First-principles data

orthorhombic AgCNS, point defect Se_Ag, 1-in-8 replacement / DFT (PBEsol) / net magnetic moment of the simulation cell (spin only) 0.998 μ_B
Zn4P6N12Se [I-43m], point defect C_N, 1-in-24 replacement / DFT-LDA / net magnetic moment of the simulation cell (spin only) 1 μ_B / max. atomic spin moment ms 0.704 μ_B